{"compound": "tetragonal HfSnO4", "space_group": "I4_1md", "method": "DFT (r2SCAN)", "rms displacement along one axis at 0 K (Hf) [Å]": 0.028, "rms displacement along one axis at 0 K (Sn) [Å]": 0.029, "rms displacement along one axis at 0 K (O) [Å]": 0.054}
{"compound": "triclinic CuP10", "space_group": "P-1", "method": "r²SCAN + SOC", "remark": "The undoped crystal's own electrons and holes change the coefficient by 10 μV/K or more up to 10¹⁸ per cm³ at 900 K, and the second set's often at heavier doping and lower temperature too. Those values hang on the gap, and on giving electrons and holes the same relaxation time. r2SCAN usually makes a gap too narrow. HSE06 gives these bands a gap of 1.67 eV", "undoped Seebeck coefficient with scattering by density of states (600 K) [μV/K]": -580, "undoped Seebeck coefficient with scattering by density of states (900 K) [μV/K]": -288}